First-principles data

ReNb₂ZrS₈ in No. 156, (0001) in-plane biaxial strain of +1.6% by DFT (LDA) -> electronic density of states near the Fermi level (within about 0.4 eV) 0.620 states/eV per atom, highest spin magnetic moment among all atomic sites 0.000 μ_B
Ag₂SrBaGe₆ in No. 38 by r2SCAN+SOC -> electronic density of states near the Fermi level (within about 0.4 eV) 0.268 states/eV per atom, ΔE_mix vs. I4mm SrAgGe₃ and I4mm BaAgGe₃ 1.812 meV per atom
Ga4Bi3Sb in P-43m by DFT (r2SCAN) -> electronic density of states near the Fermi level (within about 0.4 eV) 0.065 states/eV per atom, G_VRH 26.13 GPa, Young's modulus E in the Hill approximation 65.70 GPa, frequency of the highest optical mode at Γ in the computed cell 199.1 cm-1, ΔE_mix vs. F-43m GaSb and F-43m GaBi 5.006 meV per atom, ν_VRH 0.257
AlZnPd₂ in No. 225 by HISS -> electronic density of states near the Fermi level (within about 0.4 eV) 0.299 states/eV per atom, frequency of the highest optical mode at Γ in the computed cell 288.9 cm-1
BiIn₄Sb₃ in No. 107 by DFT (r2SCAN) (remark: doubtful: it relaxed to a cell whose proportions differ from the given one's by over 8%) -> electronic density of states near the Fermi level (within about 0.4 eV) 0.340 states/eV per atom, frequency of the highest optical mode at Γ in the computed cell 156.9 cm-1, ΔE_mix vs. P4/nmm InBi and P4/nmm InSb 1.040 meV per atom
MoSe₂ in No. 205 by BEEF-vdW -> electronic density of states near the Fermi level (within about 0.4 eV) 0.318 states/eV per atom, spin polarisation of the electronic states near the Fermi level -45.36 %, highest spin magnetic moment among all atomic sites 2.006 μ_B
Al₃MnTiHf₂ in No. 183 by DFT (r2SCAN) (remark: doubtful) -> electronic density of states near the Fermi level (within about 0.4 eV) 0.537 states/eV per atom, spin polarisation of the electronic states near the Fermi level 31.43 %, frequency of the highest optical mode at Γ in the computed cell 475.6 cm-1, highest spin magnetic moment among all atomic sites 3.417 μ_B, ΔE_mix vs. P6/mmm Hf₂Ti₂Al₃ and P6/mmm Hf₂Mn₂Al₃ -12.30 meV per atom
MnP-type ZrTe by DFT (r2SCAN) -> electronic density of states near the Fermi level (within about 0.4 eV) 0.442 states/eV per atom
Ta8AlGaGe2 in P422, -2.4% biaxial strain in the (001) plane by DFT (LDA) -> electronic density of states near the Fermi level (within about 0.4 eV) 0.568 states/eV per atom
WNb₂Zr₃N₆ in No. 156 by DFT-PBEsol -> electronic density of states near the Fermi level (within about 0.4 eV) 0.353 states/eV per atom, G_VRH 154.2 GPa, Young's modulus E in the Hill approximation 395.6 GPa, c11 531.3 GPa, c12 182.6 GPa, c13 187.5 GPa
Ag₂Sr₂PSb in No. 38 by r2SCAN+D4 -> electronic density of states near the Fermi level (within about 0.4 eV) 0.056 states/eV per atom
GaZr₂N in No. 12 by DFT-PBEsol -> electronic density of states near the Fermi level (within about 0.4 eV) 0.373 states/eV per atom